{"formula": "ZnAl2Se3S", "sg": "Cm, No. 8", "xc": "r2SCAN+D3(BJ)", "remark": "doubtful: it includes the strain energy of another functional's geometry", "energy of mixing from ZnAl2Se4 and ZnAl2S4 in the P-42m structure [meV/atom]": 5.398}
{"formula": "Rh2Ni3", "sg": "Immm, No. 71", "case": "-1% biaxial strain in the (100) plane", "xc": "LDA", "magnetic moment [μB per atom]": 0.0}
{"formula": "AlNbO4", "sg": "I41md, No. 109", "case": "+0.75% shear strain between [001] and [100]", "xc": "HSE12s", "calculated smallest direct gap [eV]": 4.057, "energy relative to the unstrained cell [meV/atom]": 0.238, "shear stress [GPa]": 1.002}
{"formula": "rock-salt InP", "sg": "Fm-3m", "case": "-1% biaxial strain in the (110) plane", "xc": "HSE06", "lowest optical phonon at the zone centre (negative if imaginary) [cm⁻¹]": 146.7}